DFT results

1. Ni2InOF5 (I41md): r2SCAN+U cell volume per atom 12.0 Å³/atom
2. orthorhombic chromium dihydride (CrH₂) (Pnnm): r²SCAN net spin moment 0.00 Bohr magnetons per atom
3. tetragonal FeI₄Li (I-4): r2SCAN+rVV10 calculated energy band gap 1.34 eV
4. orthorhombic potassium hydrogen fluoride (KHF₂) (Cmc2₁): r²SCAN net spin moment 0.00 Bohr magnetons per atom
5. tetragonal Lu₂O₆ZnZr (P-4m2): HSE06 net spin moment 0.00 Bohr magnetons per atom
6. monoclinic Br₄H₂Sr₃ (P2₁/m): PBE theoretical density 4.06 g/cc, signed distance to the hull of all other phases (positive above) 33 meV atom⁻¹, E_coh 3.27 eV/atom
7. orthorhombic Cl₄Cs₂Fe (Imma): r2SCAN+U+rVV10 cell volume per atom 31.0 Å³/atom
8. hexagonal ordered TaTe₀.₅Se₁.₅ (P6₃mc): optB86b-vdW enthalpy of formation -0.68 eV/atom
9. Heusler Ni2TiGa (Fm-3m): r²SCAN theoretical density 7.87 g/cc, signed distance to the hull of all other phases (positive above) -41 meV atom⁻¹, E_coh 4.76 eV/atom, DOS(E_F) 0.84 per eV per atom
10. NiIrGe (Pnma), no spin: r²SCAN enthalpy of formation -0.20 eV/atom
11. SbCH3Cl2 (P21/m): r2SCAN+D4 calculated minimum direct band gap 3.54 eV
12. Bi2FeAlO6 (R3): r2SCAN+U enthalpy of formation -1.93 eV/atom